{"formula": "AgInTeSe", "sg": "I212121", "xc": "r2SCAN+rVV10", "energy of formation [eV/atom]": -0.4}